Calculated properties

HSE06 hybrid DFT gives TaNbPt₆ [Pmm2] a computed E_gap of 0.00 eV.